{"formula": "K₄ZnAs₂", "sg": "R3̄m, rhombohedral", "case": "+1% biaxial strain in the (0001) plane", "xc": "PET-MAD-S 1.6 (machine-learned potential)", "elastic strain energy [meV per atom]": 0.928, "average of the two in-plane principal stresses (tension taken as positive) [GPa]": 0.400}
{"formula": "rock-salt zirconium nitride", "case": "+3.6% biaxial strain in the (001) plane, other dimensions held", "xc": "PET-OMAD-S (machine-learned potential)", "elastic strain energy [meV per atom]": 52.25, "average of the two in-plane principal stresses (tension taken as positive) [GPa]": 17.87}
{"formula": "GaBNAs", "sg": "P6̄m2, hexagonal", "case": "-0.5% biaxial strain in the (0001) plane", "xc": "LDA", "elastic strain energy [meV per atom]": 1.421, "average of the two in-plane principal stresses (tension taken as positive) [GPa]": -2.889}
{"formula": "α-sodium cobalt oxide", "case": "-0.5% biaxial strain in the (0001) plane", "xc": "LDA", "elastic strain energy [meV per atom]": 0.573, "average of the two in-plane principal stresses (tension taken as positive) [GPa]": -2.076}
{"formula": "3C-silicon carbide", "case": "+4.5% uniaxial strain along [111]", "xc": "Vashishta (force field)", "elastic strain energy [meV per atom]": 21.77, "uniaxial stress σ (positive in tension) [GPa]": 15.45}
{"formula": "antifluorite magnesium silicide", "case": "-2.4% biaxial strain in the (001) plane, other dimensions held", "xc": "GGA-PBEsol", "elastic strain energy [meV per atom]": 12.38, "average of the two in-plane principal stresses (tension taken as positive) [GPa]": -3.859}
{"formula": "ordered In₀.₅Ga₀.₅N", "sg": "P3m1, trigonal", "case": "+1.2% biaxial strain in the (0001) plane", "xc": "MACE-MPA-0 (machine-learned potential)", "elastic strain energy [meV per atom]": 2.853, "average of the two in-plane principal stresses (tension taken as positive) [GPa]": 2.724}
{"formula": "zinc-blende AlP", "sg": "F-43m", "case": "-1% uniaxial strain along [111]", "xc": "GGA-PBEsol", "elastic strain energy [meV per atom]": 0.957, "uniaxial stress σ (positive in tension) [GPa]": -1.448}
{"formula": "2H graphite (carbon)", "case": "+2.4% biaxial strain in the (0001) plane", "xc": "GFN1-xTB (tight binding)", "elastic strain energy [meV per atom]": 43.02, "average of the two in-plane principal stresses (tension taken as positive) [GPa]": 31.73}
{"formula": "wurtzite ZnO", "sg": "P63mc", "case": "+2% uniaxial strain along [0001], other dimensions held", "xc": "PET-OMAD-S+D3(BJ) (machine-learned potential)", "elastic strain energy [meV per atom]": 3.131, "uniaxial stress σ (positive in tension) [GPa]": 4.283}
{"formula": "anti-rutile dititanium nitride", "case": "+1.6% uniaxial strain along [110]", "xc": "GFN1-xTB (tight binding)", "elastic strain energy [meV per atom]": 0.848, "uniaxial stress σ (positive in tension) [GPa]": 1.334}
{"formula": "cubic gallium arsenide", "case": "+1.2% uniaxial strain along [110]", "xc": "Tersoff (force field)", "elastic strain energy [meV per atom]": 0.972, "uniaxial stress σ (positive in tension) [GPa]": 1.143}
{"formula": "zinc-blende ZnS", "sg": "F-43m", "case": "-1.2% biaxial strain in the (001) plane", "xc": "LDA", "elastic strain energy [meV per atom]": 1.748, "average of the two in-plane principal stresses (tension taken as positive) [GPa]": -1.265}
{"formula": "ScAuGe", "sg": "P63mc", "case": "-4.5% biaxial strain in the (0001) plane", "xc": "GGA-PBEsol", "elastic strain energy [meV per atom]": 69.33, "average of the two in-plane principal stresses (tension taken as positive) [GPa]": -13.94}
{"formula": "BN (boron nitride)", "sg": "F4̄3m, cubic", "case": "-3% biaxial strain in the (001) plane", "xc": "SevenNet-0+D3(BJ) (machine-learned potential)", "elastic strain energy [meV per atom]": 21.06, "average of the two in-plane principal stresses (tension taken as positive) [GPa]": -20.18}
{"formula": "rutile SnO2", "sg": "P42/mnm", "case": "-1% uniaxial strain along [001]", "xc": "GGA-PBEsol", "elastic strain energy [meV per atom]": 1.204, "uniaxial stress σ (positive in tension) [GPa]": -3.068}
{"formula": "zinc-blende aluminum arsenide", "sg": "F4̄3m, cubic", "case": "-2.25% biaxial strain in the (001) plane", "xc": "LDA", "elastic strain energy [meV per atom]": 8.517, "average of the two in-plane principal stresses (tension taken as positive) [GPa]": -2.790}
{"formula": "B3 beryllium selenide", "case": "-0.75% uniaxial strain along [111]", "xc": "PET-OMAD-S+D3(BJ) (machine-learned potential)", "elastic strain energy [meV per atom]": 0.496, "uniaxial stress σ (positive in tension) [GPa]": -1.258}
{"formula": "AlBP₂", "sg": "P4̄m2, tetragonal", "case": "+2% uniaxial strain along [100]", "xc": "PET-OMAD-S (machine-learned potential)", "elastic strain energy [meV per atom]": 3.050, "uniaxial stress σ (positive in tension) [GPa]": 3.190}
{"formula": "ordered In₀.₅Al₀.₅N", "sg": "R3̄m, rhombohedral", "case": "+1% biaxial strain in the (0001) plane", "xc": "PET-OMat-S (machine-learned potential)", "elastic strain energy [meV per atom]": 3.104, "average of the two in-plane principal stresses (tension taken as positive) [GPa]": 4.521}
{"formula": "zinc-blende gallium antimonide", "sg": "F4̄3m, cubic", "case": "-2.4% biaxial strain in the (001) plane", "xc": "PBE+D3", "elastic strain energy [meV per atom]": 9.194, "average of the two in-plane principal stresses (tension taken as positive) [GPa]": -2.100}
{"formula": "wurtzite boron phosphide", "case": "-2.4% biaxial strain in the (11-20) plane", "xc": "GFN1-xTB (tight binding)", "elastic strain energy [meV per atom]": 18.58, "average of the two in-plane principal stresses (tension taken as positive) [GPa]": -10.73}
{"formula": "BeSO₄ (beryllium sulfate)", "sg": "I4̄, tetragonal", "case": "+2.4% biaxial strain in the (001) plane, other dimensions held", "xc": "GGA-PBEsol", "elastic strain energy [meV per atom]": 1.839, "average of the two in-plane principal stresses (tension taken as positive) [GPa]": 1.326}
{"formula": "MgO", "sg": "Fm-3m", "case": "+4.5% shear strain between [110] and [001]", "xc": "rigid-ion Morse (force field)", "elastic strain energy [meV per atom]": 6.333, "shearing stress (τ) [GPa]": 4.735}